DFT results

| compound | space group | system | theory | remark | result |
|---|---|---|---|---|---|
| Fe5Co2Ni3 | P4/mmm | +1.12% shear strain between [001] and [110] | GGA-PBEsol | - | average distance from each atom to its closest neighbor 2.463 angstrom; minimum first-shell distance around Co 2.450 angstrom; largest Co–ligand distance in the first coordination shell 2.504 angstrom |
| Fe3CoMn3 | Cm, no. 8 | (100)-plane biaxial strain: +1%, cell clamped out of plane | GGA-PBEsol | doubtful | average distance from each atom to its closest neighbor 2.413 angstrom; minimum first-shell distance around Mn 2.412 angstrom; largest Mn–ligand distance in the first coordination shell 2.461 angstrom |
| TiSSe | P-6m2, no. 187 | in the MoSSe lattice | PBE+D3(BJ) | - | average distance from each atom to its closest neighbor 2.461 angstrom; average distance from the Ti site to its 6 nearest neighbors 2.461 angstrom |
| SnGe2Si3N8 | Pm, no. 6 | (001)-plane biaxial strain: +3.6%, cell clamped out of plane | GGA-PBEsol | - | average distance from each atom to its closest neighbor 1.813 angstrom; minimum first-shell distance around Si 1.773 angstrom; largest Si–ligand distance in the first coordination shell 1.862 angstrom |
| In3AsSb2 | Imm2 | +1.5% uniaxial strain along [100], other dimensions held | GGA-PBE | - | average distance from each atom to its closest neighbor 2.762 angstrom; minimum first-shell distance around In 2.693 angstrom; largest In–ligand distance in the first coordination shell 2.883 angstrom |
| VMoS2Se2 | P-6m2, no. 187 | (0001)-plane biaxial strain: +2.4%, cell clamped out of plane | PBE+D3(BJ) | - | average distance from each atom to its closest neighbor 2.457 angstrom; minimum first-shell distance around Se 2.481 angstrom; largest Se–ligand distance in the first coordination shell 2.481 angstrom |
| CdTiO2Se | P4/mmm, no. 123 | in the CdTiO2S lattice | GGA-PBEsol | - | average distance from each atom to its closest neighbor 2.172 angstrom; average distance from the Se site to its 6 nearest neighbors 2.625 angstrom |
| Mg2C | Fm-3m | -3.6% uniaxial strain along [001], other dimensions held | GGA-PBEsol | - | average distance from each atom to its closest neighbor 2.321 angstrom; minimum first-shell distance around C 2.321 angstrom; largest C–ligand distance in the first coordination shell 2.321 angstrom |
| TiRu | Pm-3m, no. 221 | in the ZrRu lattice | r²SCAN | - | average distance from each atom to its closest neighbor 2.824 angstrom; average distance from the Ti site to its 8 nearest neighbors 2.824 angstrom |
| Ga2AlAs2Bi | I-4m2 | on the lattice of Ga2AlAs2Sb | GGA-PBE | - | average distance from each atom to its closest neighbor 2.525 angstrom; average distance from the Bi site to its 4 nearest neighbors 2.680 angstrom |
| GeBiSbTe4 | R3m, no. 160 | uniaxially strained by +1.6% along [1-100], zero transverse strain | rev-vdW-DF2 | - | average distance from each atom to its closest neighbor 3.027 angstrom; minimum first-shell distance around Ge 2.909 angstrom; largest Ge–ligand distance in the first coordination shell 3.123 angstrom |
| ordered ZrSe1.5S0.5 | - | 2D form, +1.5% in-plane biaxial strain | GGA-PBEsol | - | average distance from each atom to its closest neighbor 2.619 angstrom; z_max − z_min of the atomic positions 3.148 angstrom; minimum first-shell distance around Zr 2.553 angstrom; largest Zr–ligand distance in the first coordination shell 2.702 angstrom |
| FeMoPBi | Pm | on the lattice of FeMoPSb | GGA-PBE | - | average distance from each atom to its closest neighbor 2.371 angstrom; average distance from the Bi site to its first coordination shell 2.798 angstrom |
| SnIn2Se4 | - | 2D form | rev-vdW-DF2 | - | average distance from each atom to its closest neighbor 2.753 angstrom; z_max − z_min of the atomic positions 10.20 angstrom; length of lattice vector a 4.021 angstrom; average distance from the In site to its 6 nearest neighbors 2.835 angstrom |
| B6AlSb7 | Cm, no. 8 | uniaxially strained by +2.4% along [100], zero transverse strain | GGA-PBE | - | average distance from each atom to its closest neighbor 2.333 angstrom; minimum first-shell distance around Sb 2.301 angstrom; largest Sb–ligand distance in the first coordination shell 2.631 angstrom |
| Sc2InAlO6 | Cm, no. 8 | in the Sc2GaAlO6 lattice | GGA-PBEsol | - | average distance from each atom to its closest neighbor 1.959 angstrom; average distance from the In site to its 4 nearest neighbors 2.052 angstrom |
| HfGeSi2O8 | Pmm2, no. 25 | in the HfGeTi2O8 lattice | r²SCAN+rVV10 | - | average distance from each atom to its closest neighbor 1.850 angstrom; average distance from the Si site to its 4 nearest neighbors 1.832 angstrom |
| Ga3Al3As5Sb | Cm, no. 8 | (001)-plane biaxial strain: +2%, cell clamped out of plane | r²SCAN | - | average distance from each atom to its closest neighbor 2.494 angstrom; minimum first-shell distance around Sb 2.611 angstrom; largest Sb–ligand distance in the first coordination shell 2.650 angstrom |
| PtPdSi | Pm | +2.25% biaxial strain in the (001) plane, other dimensions held | GGA-PBEsol | - | average distance from each atom to its closest neighbor 2.457 angstrom; minimum first-shell distance around Pt 2.389 angstrom; largest Pt–ligand distance in the first coordination shell 2.975 angstrom |
| ordered Mg0.75Zn0.25O | Cmmm, no. 65 | (001)-plane biaxial strain: +2.4%, cell clamped out of plane | GGA-PBEsol | - | average distance from each atom to its closest neighbor 2.133 angstrom; minimum first-shell distance around Mg 2.120 angstrom; largest Mg–ligand distance in the first coordination shell 2.163 angstrom |
| CdZn4SSe4 | Imm2 | +1.2% shear strain between [001] and [100] | r²SCAN | - | average distance from each atom to its closest neighbor 2.425 angstrom; minimum first-shell distance around Zn 2.332 angstrom; largest Zn–ligand distance in the first coordination shell 2.467 angstrom |
| Cs2TlGaBr3F3 | R3m, no. 160 | in the Cs2TlGaCl3F3 lattice | GGA-PBE | - | average distance from each atom to its closest neighbor 2.636 angstrom; average distance from the Br site to its first coordination shell 2.714 angstrom |
| BaTi2HfO6 | R32 | on the lattice of BaSc2HfO6 | GGA-PBEsol | - | average distance from each atom to its closest neighbor 2.038 angstrom; average distance from the Ti site to its 6 nearest neighbors 2.096 angstrom |
| TaMoS4 | P-6m2, no. 187 | in the TaMoSe4 lattice | rev-vdW-DF2 | - | average distance from each atom to its closest neighbor 2.480 angstrom; average distance from the S site to its 3 nearest neighbors 2.480 angstrom |